Simulation summary

AM05 gives rhombohedral CdGeP2 (R3m, #160) a DOS within ~0.2 eV of EF of 0.249 states/eV per atom and an average electron speed at the Fermi level of 3.661 10⁵ m/s.
DFT-PBEsol gives orthorhombic CuO2 (Cmcm, #63) a DOS within ~0.2 eV of EF of 0.972 states/eV per atom.